Computed values

Formula; System; Functional; Remark; Result
Ir(hfac)(CO)2/O2/NH3 thermal ALD process for Ir on Ir(111); doses: 10 Pa for 2 s then 100 Pa for 10 s then 100 Pa for 10 s, with 5 s purges, hfac: hexafluoroacetylacetonate; a mean-field microkinetic model on RPBE//rev-vdW-DF2 (worse than guessing on published processes); "this model missed its lab check; the model has no sink for the precursor's carbon, so any that stays limits growth; etching; that may be false, as this functional puts deposition too far uphill; not yet steady; etching may be this functional's error"; net Ir growth per cycle at 200 °C -260 atoms/nm²
bare monoclinic HfO2(-111); reaction CCTBA → CO* + C11H10Co2O5* (dissociative adsorption), 1.31 nm² cell; HSE06-D3(BJ)//r2SCAN+rVV10; "not checked against measurements; its electronic state is in doubt"; product energy referenced to the separated reactants -0.33 eV
pristine Mo(110) slab; "band of the antisymmetric Ta-Cl stretch of Cl bonded to Mo and Ta (mixed with the symmetric Mo-Cl stretch of Cl bonded to three Mo; one mode per cell) at the reacting site after the step TaCl5 → TaCl4* + Cl*, cell area 1.1 nm²"; PBEsol; "not checked against measurements; the product may have lower forms"; out-of-plane IR intensity per cell 0.9 km/mol
the reaction Al(CH3CH(CH2)CH3)F2* → AlF2* + CH3CH(CH2)CH3* on Al/Ru-terminated RuAl(110); -; optB88-vdW//rev-vdW-DF2; the same calculation in rev-vdW-DF2 missed its lab check; "barrier height from the adsorbed reactant to the transition state 0.17 eV; saddle-point energy with respect to the gaseous reactant -1.73 eV"